Calculations on interstitial B in diamond-cubic Ge in Fd-3m (charge +1) with r²SCAN + T-matrix (remark: not checked against measurements) yield a ν$_{res}$ for phonon scattering of 4.0 THz.